DFT results

formula & symmetry & case & theory & mean outward shift of the defect site's first shell of neighbours [Å] & largest shift of a host atom [Å] \\
\hline
2H-SiC & P63mc & neutral Si vacancy, under +1.5% of biaxial strain in the (0001) plane, 36-atom cell & GGA-PBE & 0.212 & 0.232 \\
K$_{4}$SnTe$_{4}$ & No. 215 & neutral tellurium-site vacancy (V$_{\mathrm{Te}}$), supercell size: 36 atoms & GGA-PBEsol & -0.201 & 0.287 \\